Simulation summary

- HfPdAgIn in F-43m: rMS-RPBEl volume 18.1 Å³/atom
- In3PAsSb in No. 8: DFT-LDA volume 28.7 Å³/atom